With DFT-r2SCAN, we obtain for Ca₂Cr₂N₃ (C2/m, No. 12) an elastic constant (C11) of 222 GPa, an elastic constant (C12) of 65.5 GPa, an elastic constant (C13) of 69.1 GPa, an elastic constant (C22) of 189 GPa, an elastic constant (C23) of 66.7 GPa and an elastic constant (C33) of 229 GPa.